DFT results

We ran r2SCAN on In1 O4 Re1 (C2/c) and found that its average volume per atom is 18 Å^3/atom.
When Na8Si(SO4)6 (P-3) is calculated with r²SCAN+rVV10, the average volume per atom is 13 Å^3/atom.
We ran r2SCAN on B2 Cl1 Mg2 N5 Y2 (R3̄m) and found that its average volume per atom is 14 Å^3/atom.
When Ge1 Mg1 O6 Y2 (R3) is calculated with r2SCAN, the average volume per atom is 11 Å^3/atom.